{"formula": "C₂₀H₁₆Br₂CuN₈S₂", "sg": "P-1, No. 2", "xc": "r²SCAN+rVV10", "cell volume per atom [Å3/atom]": 11.2}